{"compound": "RbKMnF6", "space_group": "F-43m", "system": "neutral Rb vacancy, 36-atom cell", "method": "HSE06", "calculated widest band gap in the vicinity of the Fermi level [eV]": 5.135, "calculated occupied-unoccupied gap [eV]": 0.000, "net magnetic moment of the simulation cell (spin only) [μ_B]": 11, "maximum local spin moment [μ_B]": 2.736}